Calculated properties

a free-standing (010) film of 6 cation layers cut from polar orthorhombic (Pmn21) HfO2, indexed on a 3.4 × 5.1 × 3.8 Å cell, with 1 H2O taken up on each face per 26 Å² cell
functional: r²SCAN+rVV10
remark: not checked against measurements
ratio of mid-film to bulk polar displacement along the bulk polar direction: 99 %
mid-film cation–anion polar displacement (in-plane magnitude): 0.311 Å
abs. OOP polar displacement, cations vs. anions, film center: 0.000 Å

substrate-free ZrO2 film with a thickness of 5 cation layers, cut parallel to the (111) plane of the polar Pca21 crystal, 46 Å² surface cell with 1 × (3 O removed, 2 N substituted in) on each side, polar along [001]
functional: r²SCAN+rVV10
remark: not checked against measurements
ratio of mid-film to bulk polar displacement along the bulk polar direction: 59 %
mid-film cation–anion polar displacement (in-plane magnitude): 0.176 Å
mid-slab polar offset of cations from anions in the direction of the positive surface: 0.055 Å

a free-standing (001) film of 4 cation layers cut from polar orthorhombic (Pca21) Hf0.5Zr0.5O2, polar axis c, Hf and Zr in alternate planes, with 2 H2O taken up on each face per 26 Å² cell
functional: r²SCAN+rVV10
remark: not checked against measurements; it may have no barrier to the lower form; only metastable
ratio of mid-film to bulk polar displacement along the bulk polar direction: 19 %
mid-film cation–anion polar displacement (in-plane magnitude): 0.071 Å
mid-slab polar offset of cations from anions in the direction of the positive surface: 0.055 Å